formula & symmetry & case & method & remark & result & expt. \\
\hline
KY₂NbO₆ & C2/m & - & r²SCAN & - & lowest optical-branch frequency at the BZ center (negative for an imaginary mode) 98.04 cm-1 & - \\
SrMn₂NAs & Cmcm & lattice parameters set to CaMn₂NAs values & SevenNet-l3i5 (machine-learned potential) & - & lowest optical-branch frequency at the BZ center (negative for an imaginary mode) 70.25 cm-1 & - \\
HfMn₂S₆ & P3̄m1 & - & rVV10 & - & lowest optical-branch frequency at the BZ center (negative for an imaginary mode) 24.81 cm-1 & - \\
CuO & P42/mmc & on the lattice of AgO & r²SCAN & - & lowest optical-branch frequency at the BZ center (negative for an imaginary mode) 114.1 cm-1 & - \\
ScBrI₂ & C2/m & P = 1.5 GPa & HSE06+D3 & - & lowest optical-branch frequency at the BZ center (negative for an imaginary mode) 37.04 cm-1 & - \\
NaTl₂TaO₄ & Cm & - & GGA-PBEsol & - & lowest optical-branch frequency at the BZ center (negative for an imaginary mode) 36.62 cm-1; average electronic part of the relative permittivity 4.537; direction-averaged n(0) 2.130 & - \\
Ga₅AlP₄Sb₂ & Pmm2 & (001) in-plane biaxial strain of +1.5% & GGA-PBEsol & - & lowest optical-branch frequency at the BZ center (negative for an imaginary mode) 50.44 cm-1 & - \\
AgIn5 & P4/mmm & - & PET-OMAD-S (machine-learned potential) & - & lowest optical-branch frequency at the BZ center (negative for an imaginary mode) 17.32 cm-1 & - \\
Rb₃K₃OS₂ & Fmm2 & - & HSE & - & lowest optical-branch frequency at the BZ center (negative for an imaginary mode) -51.51 cm-1 & - \\
europium dicarbide (EuC₂) & I4/mmm & - & SevenNet-0 (machine-learned potential) & - & lowest optical-branch frequency at the BZ center (negative for an imaginary mode) 175.3 cm-1 & - \\
YFCl₂ & P6₃/mmc & - & vdW-DF3-opt1 & - & lowest optical-branch frequency at the BZ center (negative for an imaginary mode) 25.92 cm-1 & - \\
CuAgB₂S₄ & I4̄ & (100) in-plane biaxial strain of +1.2% & GGA-PBEsol & - & lowest optical-branch frequency at the BZ center (negative for an imaginary mode) 65.09 cm-1 & - \\
AgBiOSe & P4/nmm & (110) in-plane biaxial strain of +1.5% & DFT-LDA & - & lowest optical-branch frequency at the BZ center (negative for an imaginary mode) 27.64 cm-1 & - \\
Al₄NPAs₂ & P4̄2m & (001) in-plane biaxial strain of +1% & GGA-PBEsol & - & lowest optical-branch frequency at the BZ center (negative for an imaginary mode) 102.9 cm-1 & - \\
W3MoS5Se3 & P3m1 & -0.8% uniaxial strain along [11-20] & GFN1-xTB (tight binding) & doubtful: it relaxed to a cell whose proportions differ from the given one's by over 8% & lowest optical-branch frequency at the BZ center (negative for an imaginary mode) 14.63 cm-1 & - \\
Ti₆HfSiC₄ & P6̄m2 & - & PET-MAD-S 1.6 (machine-learned potential) & - & lowest optical-branch frequency at the BZ center (negative for an imaginary mode) 54.35 cm-1 & - \\
scandium orthotantalate (ScTaO₄) & C2/c & (001) in-plane biaxial strain of -3.6% & PET-OMat-S+D3(BJ) (machine-learned potential) & - & lowest optical-branch frequency at the BZ center (negative for an imaginary mode) 116.1 cm-1 & - \\
Ta3As & Pm-3n & - & r²SCAN & doubtful & lowest optical-branch frequency at the BZ center (negative for an imaginary mode) 82.84 cm-1 & - \\
MgCd₂Zn₂Se₅ & R3m & - & GGA-PBEsol & - & lowest optical-branch frequency at the BZ center (negative for an imaginary mode) 26.33 cm-1 & - \\
TiRu₂RhAl₂ & Cmmm & +1.2% uniaxial strain parallel to [010] & MACE-MPA-0 (machine-learned potential) & - & lowest optical-branch frequency at the BZ center (negative for an imaginary mode) 133.8 cm-1 & - \\
Zn₂Ga₂O₅ & R3m & - & HSE & - & lowest optical-branch frequency at the BZ center (negative for an imaginary mode) 66.88 cm-1 & - \\
Al₅As₂Sb₃ & I4̄m2 & - & GGA-PBEsol & - & lowest optical-branch frequency at the BZ center (negative for an imaginary mode) 52.70 cm-1 & - \\
HfMn₃P₂ & I4mm & lattice parameters set to HfTi₃P₂ values & GGA-PBEsol & - & lowest optical-branch frequency at the BZ center (negative for an imaginary mode) 90.35 cm-1 & - \\
NaRhF6 & R-3 & -0.8% biaxial strain in the (0001) plane & r²SCAN & - & lowest optical-branch frequency at the BZ center (negative for an imaginary mode) -859.2 cm-1 & - \\
Sn₆SiO₈ & F4̄3m & +1.12% shear, axes [110] and [001] & GGA-PBEsol & - & lowest optical-branch frequency at the BZ center (negative for an imaginary mode) -58.77 cm-1; average electronic part of the relative permittivity 5.717 & - \\
thortveitite (scandium pyrosilicate) & - & (100) in-plane biaxial strain of +3% & r2SCAN+D3(BJ)-ATM & - & lowest optical-branch frequency at the BZ center (negative for an imaginary mode) 140.7 cm-1; average electronic part of the relative permittivity 3.333; direction-averaged n(0) 1.826 & unstrained Sc2Si2O7 (thortveitite, C2/m): refractive index = 1.756 (single crystal, at 589 nm, least principal value) \\
Mg₄GeTe₃S₂ & Cm & lattice parameters set to Mg₄GeSe₃S₂ values & GGA-PBEsol & - & lowest optical-branch frequency at the BZ center (negative for an imaginary mode) 55.56 cm-1 & - \\
HfSnGe2O8 & Cm & - & HSE03 & - & lowest optical-branch frequency at the BZ center (negative for an imaginary mode) 90.81 cm-1 & - \\
ditungsten nitride (W₂N) & P6₃/mmc & (101̄0) in-plane biaxial strain of +3% & PET-MAD-S 1.6 (machine-learned potential) & - & lowest optical-branch frequency at the BZ center (negative for an imaginary mode) 75.94 cm-1 & - \\
CaLa₂Ir & R3̄m & - & r²SCAN & - & lowest optical-branch frequency at the BZ center (negative for an imaginary mode) 45.05 cm-1 & - \\
aluminium monoxycarbide (Al₂CO) & R3̄m & - & GGA-PBEsol & - & lowest optical-branch frequency at the BZ center (negative for an imaginary mode) 146.0 cm-1 & - \\
Ti₃MoCu₂ & P3̄m1 & - & EAM (force field) & - & lowest optical-branch frequency at the BZ center (negative for an imaginary mode) 88.76 cm-1 & - \\